DFT results

crystal; space group; theory; result
SnMoTi6; Pm-3; PET-MAD-S 1.6 (machine-learned potential); lowest optical phonon at the zone centre (negative if imaginary) 109.7 cm⁻¹
Al2NiCo; P4/mmm; r2SCAN+SOC; calculated band gap 0.0 eV